Calculated properties

Formula & Space group & System & Functional & E$_{form}$ (mid-gap Fermi level, growth conditions favoring the defect) [eV] \\
\hline
AlBe$_{2}$CuTe$_{4}$ & Pmn2$_{1}$, No. 31 & $\mathrm{H_{i}}$ center & the study of a defect (r²SCAN+rVV10, against HSE06's band edges) & 1.35 \\